Q: What does DFT (r2SCAN) give for ScNi4As2 (P42/mnm)?
A: The mean Bader effective charge QB of Sc is 1.62 e, the mean Bader effective charge QB of Ni is -0.05 e and the mean Bader effective charge QB of As is -0.70 e.

Task: estimate the DFT (r2SCAN) result for Rb2NaAl6F21 (C2).
Answer: E(VB) − E(VB−1) 0.01 eV